First-principles data

Ti-substituted HfO₂ (monoclinic, P21/c) with a Ti cation fraction of 37.5%, fully relaxed, single Hf₂₀Ti₁₂O₆₄ SQS by GGA-PBEsol (remark: not checked against measurements) -> shortest lattice parameter of the pseudocubic cell 4.985 Å, second-longest pseudocubic lattice parameter 5.068 Å, longest pseudocubic axis 5.198 Å